crystal  case  functional  remark  log10 kr (s⁻¹, ZPE-corrected, T = 125 °C)  log10 kr (s⁻¹, ZPE-corrected, T = 400 °C)
near-interface Si dangling bond with three O back-bonds at SiO2/Si-strained Si0.5Ge0.5(001)  3.6 Å into the amorphous SiO2 from interface 2, total charge 0, reaction: Si-H + HF → Si-F + H2  r²SCAN + transition-state theory with a kT/h prefactor  one path at one site in one model; not checked against measurements  -21.4  -7.1
near-interface oxygen vacancy at Al2O3/4H-SiC(0001)  5.4 Å into the amorphous Al2O3 from interface 1, the Si face, (0001), of 4H-SiC against Al2O3, total charge +1, reaction: H in the O vacancy → the vacancy + H on a nearby anion  HSE06 + transition-state theory with a kT/h prefactor  one path at one site in one model; the products have a lower arrangement; not checked against measurements  -2.6  4.0
near-interfacial oxygen vacancy in the HfSiO4/Si(001) system  2.7 Å into the amorphous HfSiO4 from interface 1, the upper (001) face of Si against HfSiO4, total charge 0, reaction: the O vacancy + H2 → 2 H on its cations  r²SCAN+rVV10 + transition-state theory with a kT/h prefactor  one path at one site in one model; the end differs between HSE06 and r2SCAN; not checked against measurements  0.4  5.7
O vacancy near the interface of SiO2 on 4H-SiC, polar (0001)/(000-1) faces  5.2 Å into the amorphous SiO2 from interface 1, the Si face, (0001), of 4H-SiC against SiO2, total charge 0, reaction: Si-Si + NH3 → Si-NH2 + H-Si  r²SCAN+rVV10 + transition-state theory with a kT/h prefactor  one path at one site in one model; an end point may not be fully relaxed; more than one step, with one saddle converged; not checked against measurements  -16.8  -4.4